Crystal; Space group; Case; Theory; Remark; Electron trapping cross-section at 300 K, direct multiphonon mechanism, trap charge 0 before capture [cm²]
α-Al2O3; R-3c; interstitial Pt, net spin 0 μB at charge 0 and 1 μB at charge -1, in a metastable form at charge 0; r²SCAN + one-dimensional multiphonon theory with HSE06 coupling; "one charge is never the lowest (negative U); one vibration describes it poorly; from an extrapolated curve; near or past the s-wave limit, so it only shows fast capture; such values missed their lab check badly, and real capture can be far faster"; 5.1e-14